Calculated properties

formula	symmetry	method	remark	result
silver scandium uranium selenide AgScUSe4	Imma, No. 74	r2SCAN+rVV10	-	splitting between the top valence band and the next same-spin band 0.18 eV
C10H14F6N2O4V2	P-1	r2SCAN+rVV10	-	number of 2p electrons per carbon atom in filled states 2.5; centroid of the occupied C 2p PDOS (E_VBM = 0) -6.36 eV; number of 2p electrons per oxygen atom in filled states 4.8; centroid of the occupied O 2p PDOS (E_VBM = 0) -4.71 eV; number of 2p electrons per fluorine atom in filled states 5.6; centroid of the occupied F 2p PDOS (E_VBM = 0) -4.92 eV
MgCd2NpO6	P21/c	r2SCAN shifted to the HSE06 gap	-	n(589 nm) at 60° from the a axis 2.15; refractive index n along [010] at λ = 589 nm 2.19; index of refraction at 589 nm for light polarized 25° from the c-axis 2.19
calcium manganese iridium phosphide CaMnIrP2	I-4m2, No. 119	r²SCAN	-	mean atomic spin moment of manganese including its induced spin density 3.48 Bohr magnetons
Sr4SiP4	P42/nmc, No. 137	r2SCAN + spin-orbit coupling	-	r2SCAN Eg w/ SOC 0.84 eV
Ba7Sb3O2	I4/mmm, No. 139	r2SCAN+rVV10	-	number of 5p electrons per barium atom in filled states 5.9; EF-referenced center of mass of the occupied Ba 5p partial DOS -14.76 eV; number of 5s electrons per antimony atom in filled states 1.8; EF-referenced center of mass of the occupied Sb 5s partial DOS -9.26 eV; number of 5p electrons per antimony atom in filled states 4.8; EF-referenced center of mass of the occupied Sb 5p partial DOS -2.48 eV
Ti4MnRu3 intermetallic	P4/mmm, No. 123	r²SCAN	-	bare plasma frequency ωpl 3.66 eV; √⟨v_F²⟩ 4.87 ×10⁵ m/s; ρλ 19.0 ×10⁻¹⁶ Ω m²; smallest intraband plasma frequency 2.47 eV; largest principal value of ωp 4.12 eV; ρ × λ (best axis) 15.0 ×10⁻¹⁶ Ω m²
Mg3AlSn2 intermetallic	Cmmm, No. 65	r²SCAN	-	small-sphere absorption in water over the 400–700 nm range 7.0 μm²/μm³; small-sphere absorption in water over the 700–1350 nm range 3.9 μm²/μm³
rubidium tantalum chloride Rb2TaCl6	I4/mmm, No. 139	r2SCAN+rVV10	-	volume 27 A^3/atom
barium platinum phosphide Ba2Pt8P	Amm2, No. 38	r²SCAN	-	bare plasma frequency ωpl 3.14 eV; √⟨v_F²⟩ 4.44 ×10⁵ m/s; ρλ 23.2 ×10⁻¹⁶ Ω m²; smallest intraband plasma frequency 2.32 eV; largest principal value of ωp 4.07 eV; ρ × λ (best axis) 14.2 ×10⁻¹⁶ Ω m²
Sr2Ca2Au intermetallic	C2/m, No. 12	r²SCAN	elastically unstable	stiffness matrix element C11 26.1 GPa; stiffness matrix element C12 10.0 GPa; stiffness matrix element C13 11.7 GPa; stiffness matrix element C22 36.2 GPa; stiffness matrix element C23 11.5 GPa; stiffness matrix element C33 31.3 GPa
strontium calcium palladium oxide SrCaPdO3	Imm2, No. 44	r²SCAN	-	ΔHf -2.3 eV/atom
neodymium antimonide NdSb2	Cmce, No. 64	r2SCAN+rVV10	-	stiffness matrix element C11 146 GPa; stiffness matrix element C12 24.6 GPa; stiffness matrix element C13 33.4 GPa; stiffness matrix element C22 155 GPa; stiffness matrix element C23 36.4 GPa; stiffness matrix element C33 89.8 GPa
Nb2CrMn	P4/mmm	r²SCAN	-	mean Bader effective charge QB of Nb 0.53 e; mean Bader effective charge QB of Cr -0.30 e; mean Bader effective charge QB of Mn -0.77 e
Fe5Rh6Cu	Cmmm	r²SCAN	-	mean Bader effective charge QB of Fe 0.71 e; mean Bader effective charge QB of Rh -0.61 e; mean Bader effective charge QB of Cu 0.12 e
manganese boride MnB4	Immm, No. 71	r²SCAN	-	mean Bader effective charge QB of Mn 0.77 e; mean Bader effective charge QB of B -0.19 e
Y2MgPt3Ga4 intermetallic	P-4m2, No. 115	r²SCAN	-	modulus of rigidity 29.2 GPa; Young's modulus E 81.0 GPa; ν 0.38; ρ_calc 9.44 g/cm^3; incompressibility K 116 GPa; elastic anisotropy index Aᵁ 1.5
sodium yttrium scandium oxide Na2YScO4	P2/m, No. 10	r2SCAN shifted to the HSE06 gap	-	n(0) 1.82; ε∞ 3.31; real refractive index (589 nm) 1.85; long-wavelength birefringence 0.096; birefringence value (Δn) at λ = 589 nm 0.103; Abbe number (νd) 41
C20H34N2NiO10	P-1, No. 2	r2SCAN+rVV10	-	calculated Eg 2.4 eV
Hf3Pd2CuZn3	P-62m	r²SCAN	-	main component Vzz of the EFG tensor at Zn -2.78 ×10²¹ V/m²; ηQ(Zn) 0.45; magnitude of CQ(Zn) 8.21 MHz; highest-frequency Zn NQR line 2.37 MHz
magnesium cadmium sulfide MgCdS2	C2/m, No. 12	r2SCAN shifted to the HSE06 gap	-	n(0) 2.20; ε∞ 4.83; real refractive index (589 nm) 2.29; long-wavelength birefringence 0.047; birefringence value (Δn) at λ = 589 nm 0.060; Abbe number (νd) 17
C16H15AgN4O3S	P-1	r2SCAN+rVV10	-	main component Vzz of the EFG tensor at Ag -15.1 ×10²¹ V/m²; ηQ(Ag) 0.11; main component Vzz of the EFG tensor at S -1.06 ×10²¹ V/m²; ηQ(S) 0.48; magnitude of CQ(S) 1.78 MHz; highest-frequency S NQR line 0.925 MHz
strontium bismuth antimonide SrBiSb	Cmcm, No. 63	r2SCAN+rVV10	-	number of 5p electrons per antimony atom in filled states 3.9; EF-referenced center of mass of the occupied Sb 5p partial DOS -2.76 eV
potassium lanthanum bismuth oxide K4La3BiO8	R-3m, No. 166	r²SCAN	-	energy above the hull (EAH) 28 meV per atom; cohesive energy 5.02 eV/atom; ρ_calc 5.17 g/cm^3; E_form (SOC) -2.476 eV/atom